With SevenNet-l3i5 (machine-learned potential), we obtain for LiFe3C in Pm-3m a volume of 10.7 Å^3/atom. Calculations on BaSrZr2O6 in Pmm2 with rigid-ion Morse (force field) (remark: doubtful; without LO-TO splitting) yield a highest-frequency Γ mode without LO–TO splitting of 871 1/cm. Calculations on HfZrMoS6 in P-31c with vdW-DF-cx (remark: doubtful: it includes the strain energy of another functional's geometry) yield a ΔHf of -1.42 eV atom⁻¹. With r2SCAN, we obtain for MgTiF6 in P-31c (+1.5% strain applied along the [0001] axis) a volume of 12.1 Å^3/atom.